- reaction Ru(C2H5)Cp(CO)2* → Ru(C2H5)(CO)2* + (Cp)* on Ru(0001) precovered with 10.1 H per nm², A = 1.59 nm²: RPBE//rev-vdW-DF2 (remark: the barrier may be too high, as the path starts above the reactants' lowest state; the search may have missed a lower arrangement of the layer; DFT didn't follow the whole path; the clean surface's value is doubtful) transition-state destabilization relative to the clean surface, both energies referenced to the gas (positive = less stable) 1.18 eV
- amorphous In-Zn oxide (In:Zn = 5:1), In atom (bonded to 5 O at 2.05 to 2.30 Å), defect-free, quenched sample 6: LAK on r2SCAN geometries (remark: such values missed their lab check, which had only other elements; a learned potential made the glass) ¹¹⁵In C_Q -245 MHz
- Ga7AlAs8 (space group F-43m, No. 216), point defect Pb_Al, chemically ordered alloy, elemental reservoirs (Δμ_i = 0 for all species): DFT-HSE06 (remark: not checked against measurements) formation energy with the Fermi level at midgap 2.05 eV, stable charge state q at midgap E_F 1 e, E_f(q = +1, E_F = E_VBM) 1.31 eV, E_f(q = 0, E_F = E_VBM) 2.75 eV
- cleavage by aqueous H3PO4 of the Ge–N bond in a GeF3-NH2 cluster modeling the oxidized surface of germanium nitride, associative pathway, 3 additional explicit waters, etchant concentration 1 mol/L: PBE0-D3(BJ)/SMD//B3LYP-D4 (remark: this method missed its lab check) Δ‡G at 25 °C (greatest increase from the reactants or any preceding local minimum) 89.4 kJ mol⁻¹, per-bond log10 TST rate (rate in s⁻¹) for 1 M etchant at T = 25 °C -2.9
- (0001) surface of β-Si3N4 covered with NH2 (6.0 nm⁻²) and NH (6.0 nm⁻²), reaction N-Si(SiCl3)Cl2* + NH2 → N-Si(SiCl3)Cl(NH2)* + Cl (ligand's substitution by a radical; following N-H* + Si2Cl6 → N-Si(SiCl3)Cl2* + HCl; the grafted Si is bonded to one NH of the surface; SiCl3 = trichlorosilyl), simulation cell of area 1.50 nm²: r2SCAN+rVV10 zero-point correction to the activation barrier (from the start of the path) 0.04 eV, ZPE correction to the TS energy (relative to separated reactants) 0.11 eV, zero-point energy correction to the reaction energy (separated reactants to separated products) 0.15 eV
- GaAl3P4 (space group P-43m, No. 215), point defect Nb_Al, alloy with ordered site occupancies: DFT-r2SCAN (remark: the spin is unsure) number of unpaired electrons per defect of charge +2 0.0, number of unpaired electrons per defect of charge +1 1, number of unpaired electrons per defect of charge 0 2, local magnetic moment on the Nb atom in charge state +1, within its PAW sphere 0.68 μB, local magnetic moment on the Nb atom in charge state 0, within its PAW sphere 1.29 μB
- bare Ta(110), C atom (in C3H9Si; bonded to 3 H and Si, and to Ta of the surface; one of 2 alike) of reacted SiMe3Cl (split into C3H9Si (on Ta) and Cl (on Ta)), coverage 0.81 per nm²: PBEsol ΔSCF on r2SCAN+rVV10 geometries (remark: its lab check passed, but had no case like this; other products may be lower) BE(C 1s) relative to the Fermi edge with single-line experimental calibration 283.98 eV
- MgO (space group Fm-3m), Cd on Mg's site, net spin 1 μB at charge +1 and 0 μB at charge 0: DD-r2SCAN (remark: such barriers missed their lab check, and real ones can be far lower) Marcus barrier height for hole trapping at the defect with charge 0 0.00 eV